Simulation summary

At the DD-PBE0 on HSE06 geometries level, In on Sn's site next to Sb on Sn's site in rutile SnO2 (P42/mnm) (charge +1, spin 1/2, about Cs symmetry, nucleus: Sn with 6 O at 2.01 to 2.17 Å, 2.17 Å from the atom with the most spin) (remark: the isotropic part lacks core polarization) shows an isotropic component of the tin-119 hyperfine tensor of 102 MHz and a ¹¹⁹Sn dipolar hyperfine coupling T (A∥ = a_iso + 2T) of 5.46 MHz.